When Bi2GeTe4 (R-3m, #166) is calculated with HSE06 (remark: without spin-orbit coupling), the calculated VBM–CBM gap is 1.00 eV. In experiments on it, the band gap is 0.23 eV.